monoclinic TmPr2Na3Se6 in C2/m was studied in r2SCAN+rVV10 (remark: 4f levels left out), where its energy above the convex hull equals 8 meV atom⁻¹ and its ρ_calc equals 5.22 g cm⁻³.